DFT results

Q: What does r2SCAN+rVV10 give for a freestanding HfO₂ membrane with (101) faces and 12 cation layers, derived from the polar oIII polymorph (Pca2_1) (P ∥ c, 3 H₂O(ads) per face and 1 H⁺ transferred (+ face → − face) per 36 Å² cell) (remark: not checked against measurements)?
A: The change from the bulk in the spacing between cation layers 1 and 2 (counted from the polarization's positive face) is -6.6 %, the change from the bulk in the spacing between cation layers 2 and 3 (counted from the polarization's positive face) is 2.5 %, the change from the bulk in the spacing between cation layers 3 and 4 (counted from the polarization's positive face) is 0.0 %, the change from the bulk in the spacing between cation layers 4 and 5 (counted from the polarization's positive face) is -0.6 %, the change from the bulk in the spacing between cation layers 5 and 6 (counted from the polarization's positive face) is 0.1 % and the change from the bulk in the spacing between cation layers 6 and 7 (counted from the polarization's positive face) is -0.1 %.

Q: What does r2SCAN+rVV10 give for a freestanding ZrO₂ membrane with (011) faces and 8 cation layers, derived from the polar oIII polymorph (Pca2_1) (polar along c, added OH⁻/H⁺ ion pairs at 2 per 38 Å² cell, anion on the positive face and cation on the negative) (remark: not checked against measurements)?
A: The change from the bulk in the spacing between cation layers 1 and 2 (counted from the polarization's positive face) is -14.7 %, the change from the bulk in the spacing between cation layers 2 and 3 (counted from the polarization's positive face) is 2.8 %, the change from the bulk in the spacing between cation layers 3 and 4 (counted from the polarization's positive face) is -4.8 %, the change from the bulk in the spacing between cation layers 4 and 5 (counted from the polarization's positive face) is -3.5 %, the change from the bulk in the spacing between cation layers 5 and 6 (counted from the polarization's positive face) is -3.7 % and the change from the bulk in the spacing between cation layers 6 and 7 (counted from the polarization's positive face) is 0.9 %.

Task: estimate the r2SCAN+rVV10 result for a free-standing (-101) film of 8 cation layers cut from monoclinic (P21/c) Hf0.5Zr0.5O2 (Hf and Zr in alternate planes, with 1 × (O replaced by 2 F) on each face per 35 Å² cell) (remark: not checked against measurements).
Answer: change from the bulk in the spacing between cation layers 1 and 2 (counted from the surface, mean of both faces) -6.4 %, change from the bulk in the spacing between cation layers 2 and 3 (counted from the surface, mean of both faces) 4.0 %, change from the bulk in the spacing between cation layers 3 and 4 (counted from the surface, mean of both faces) 0.5 % and change from the bulk in the spacing between cation layers 4 and 5 (counted from the surface, mean of both faces) 0.2 %